methylated amorphous SiO2 as a model for SiOCH, with 2.8 Si–CH3 nm⁻² and 1.4 OH nm⁻², reaction O-H* + Ru(EtCp)(dmpd) → O-Ru(EtCp)* + Hdmpd (Ru(EtCp)(dmpd) = (2,4-dimethylpentadienyl)(ethylcyclopentadienyl)ruthenium) at a full inhibitor layer of acetic acid (bound by AcOH + OH* → C2H3O2* + H2O; 0.7 per nm²), 1.45 nm² cell | r²SCAN+rVV10 (remark: one patch of a glass that a learned potential made; the slab may have a lower form) | Bader net atomic charge of the reacting O at the saddle point: -1.43 e | Bader net atomic charge of the reacting H at the saddle point: 0.47 e | Bader net atomic charge of the reacting Ru at the saddle point: 0.81 e | Bader net atomic charge of the reacting C at the saddle point: -0.18 e